{"compound": "tetragonal KBiSn2O6", "space_group": "P4mm", "method": "r2SCAN", "CBM effective mass [m0]": 0.28}
{"compound": "hexagonal ZrSiC2", "space_group": "P6_3mc", "method": "EV93", "CBM effective mass [m0]": 0.25}
{"compound": "monoclinic CaMgIn4O8", "space_group": "Pm", "method": "HSE06", "CBM effective mass [m0]": 0.30}
{"compound": "orthorhombic LiSb3O4F2", "space_group": "Amm2", "method": "r2SCAN", "remark": "doubtful", "CBM effective mass [m0]": 0.67}
{"compound": "orthorhombic LiAsCO", "space_group": "Cmcm", "method": "r2SCAN+D3(BJ)", "CBM effective mass [m0]": 0.84}
{"compound": "orthorhombic Rb2TaNbO6", "space_group": "Imm2", "method": "PBEsol", "CBM effective mass [m0]": 0.49}
{"compound": "orthorhombic Cs2PbSb2", "space_group": "Ibam", "method": "PBEsol", "remark": "doubtful: the gap is so narrow that the bands may be inverted", "CBM effective mass [m0]": 1.10}
{"compound": "BeZn4Se3Te2", "space_group": "Imm2", "method": "r2SCAN+SOC", "CBM effective mass [m0]": 0.15}
{"compound": "tetragonal LaBiO2I2", "space_group": "P4mm", "method": "PBEsol", "CBM effective mass [m0]": 0.22}
{"compound": "monoclinic MgBe3O4", "space_group": "Cm", "method": "MS0", "CBM effective mass [m0]": 0.49}
{"compound": "orthorhombic KTlSeS", "space_group": "Ima2", "method": "r2SCAN+D3(BJ)", "CBM effective mass [m0]": 0.40}
{"compound": "orthorhombic CdZn3STe3", "space_group": "Amm2", "method": "HSE06", "CBM effective mass [m0]": 0.15}
{"compound": "rhombohedral Ba3Sb2S4Te2", "space_group": "R-3m", "method": "HSE06", "CBM effective mass [m0]": 0.23}
{"compound": "monoclinic Al3In3SbAs5", "space_group": "Cm", "method": "BEEF-vdW", "remark": "doubtful: the gap is so narrow that the bands may be inverted", "CBM effective mass [m0]": 0.18}
{"compound": "tetragonal Sr4SnS5", "space_group": "I4/mmm", "method": "PBEsol", "CBM effective mass [m0]": 0.16}
{"compound": "monoclinic Sc2SSeTe", "space_group": "P2_1/m", "method": "r2SCAN+D3(BJ)", "CBM effective mass [m0]": 0.73}
{"compound": "Ba5Sb2P2", "space_group": "Cc", "method": "PBEsol", "remark": "doubtful", "CBM effective mass [m0]": 1.07}
{"compound": "rhombohedral CdAlPSe", "space_group": "R3m", "method": "GAM", "CBM effective mass [m0]": 0.14}
{"compound": "B2PN", "space_group": "P-4m2", "method": "GLLB-SC", "CBM effective mass [m0]": 0.31}
{"compound": "trigonal Lu2In3Ga3N8", "space_group": "P3m1", "method": "LDA", "CBM effective mass [m0]": 0.13}
{"compound": "AlVO4", "space_group": "F-43m", "method": "r2SCAN", "CBM effective mass [m0]": 3.40}
{"compound": "Cs3KPb4O6", "space_group": "R3", "method": "r2SCAN+rVV10", "CBM effective mass [m0]": 0.39}
{"compound": "monoclinic PtCl3I", "space_group": "C2/m", "method": "rVV10", "CBM effective mass [m0]": 0.51}
{"compound": "tetragonal Zn2SnTe4", "space_group": "I-4", "method": "r2SCAN+D3(BJ)", "CBM effective mass [m0]": 0.34}
{"compound": "monoclinic In2Ga4TeS3Se2", "space_group": "Cm", "method": "rVV10", "CBM effective mass [m0]": 0.20}
{"compound": "Al2TaNbO8", "space_group": "Immm", "method": "r2SCAN+D3(BJ)-ATM", "CBM effective mass [m0]": 0.94}
{"compound": "rhombohedral BeZn4S4Se", "space_group": "R3m", "method": "r2SCAN+D4", "CBM effective mass [m0]": 0.21}
{"compound": "monoclinic Ba3SrTe2Br4", "space_group": "Pm", "method": "HSE06+D3(BJ)", "remark": "doubtful", "CBM effective mass [m0]": 0.57}
{"compound": "monoclinic SrHfNb2O8", "space_group": "C2/m", "method": "HLE17", "CBM effective mass [m0]": 1.16}
{"compound": "MgLu2SiO6", "space_group": "I4/m", "method": "PBEsol", "CBM effective mass [m0]": 0.73}
{"compound": "trigonal BaSr2Sb2", "space_group": "P-3m1", "method": "mTASK", "CBM effective mass [m0]": 0.72}
{"compound": "tetragonal AuAlI4", "space_group": "I-4", "method": "N12", "CBM effective mass [m0]": 0.41}